Simulation summary

a Ge dangling bond (backed by two Si and one Ge) with Sb in place of the Ge near the interface of SiO2 on relaxed Si0.5Ge0.5(001), 0.9 Å into the Si0.5Ge0.5 from interface 1; HSE06 hybrid DFT (remark: one site in one model; not checked against measurements); passivation reaction energy (negative if exothermic) exchanging atoms with rhombohedral Sb and Ge (Fermi level at mid-gap of Si0.5Ge0.5) -0.77 eV